We ran DFT-r2SCAN on a (121)-oriented surface of Cu4Y3Ge4 (Immm) (remark: on (121), with the saddle 0.61 eV below the gas) and found that its kinetic barrier to dissociative adsorption of CO2 gas with the r2SCAN meta-GGA is 0.00 eV.
We ran DFT-r2SCAN on the (010) surface of K2Mg3SiP4 (C222) (remark: may be polar) and found that its specific surface energy is 0.79 J m-2.
We ran DFT-HSE06 on BaS2C2N2 (C2/c) and found that its magnetic moment is 0.00 μ_B/atom.
We ran r²SCAN+rVV10 on Sr2GeTe2S2 (P21/m) and found that its modulus of rigidity is 20 GPa and its Young's modulus is 51 GPa.
When a (101)-oriented surface of L10-ordered GaMn is calculated with DFT-r2SCAN, the specific surface energy is 1.14 J m-2.
When HfNbGe (I4/mmm) is calculated with DFT-PBEsol, the crystal density is 10.69 g/cc, the energy relative to the most stable decomposition products is 6 meV atom⁻¹ and the electronic density of states at the Fermi level N(E_F) is 0.47 per eV per atom.
When interstitial O in delafossite YCuO2 (R-3m) is calculated with DFT-r2SCAN, the binding energy E_b of one inserted O atom is 0.82 eV, the V(host + one O atom) − V(host) is 3.2 Å^3, the net cell magnetic moment change ΔM for one added O atom is 2 μB and the absolute value of the volume change upon addition of a single oxygen atom is 3.21 Å^3.
When Zr4LiTe8 (C2/m) is calculated with DFT-r2SCAN, the modulus of rigidity is 19 GPa and the Young's modulus is 46 GPa.